First-principles data

Formula & System & Theory & Remark & Result \\
\hline
V_O + NH near the interface of a-SiO$_{2}$ on a-InGaZnO$_{4}$ (model no. 2) & in the amorphous InGaZnO$_{4}$, 0.5 Å away from interface 2 & HSE06 & one site in one model; a metastable level; the passivant doesn't stay bonded at the defect; this method missed its lab check & trap energy E$_{T}$ − E$_{V}$ for the +2/+1 transition, with respect to the a-InGaZnO$_{4}$ valence band 1.35 eV \\
O vacancy in the vicinity of the a-InGaZnO$_{4}$/a-Al$_{2}$O$_{3}$ interface & in the amorphous Al$_{2}$O$_{3}$, 1.2 Å away from interface 1 & TASK & one site in one model; a metastable level in HSE06; includes a wider rearrangement of the stack; the same calculation in HSE06 missed its lab check & trap energy E$_{T}$ − E$_{V}$ for the +1/0 transition, with respect to the a-InGaZnO$_{4}$ valence band 1.67 eV \\